Calculations on the C–vacancy complex (C_{Si}–Vac_{N}) in beta-trisilicon tetranitride (P63/m, hexagonal) (defect charge -2, C1 point symmetry) with HSE06 at r2SCAN's lattice (remark: further local modes may be missing) yield a ⟨d(C–N)⟩ over 2 N neighbors of the defect C of 1.461 Å. Calculations on C on B's site next to C on N's site in h-BN (P63/mmc) (at the measured lattice, charge +1, C2v symmetry) with PBEsol yield a mean C–N bond length (2 bonds, defect C atom nearest to N) of 1.379 Å and a d(C–C) at the defect of 1.412 Å.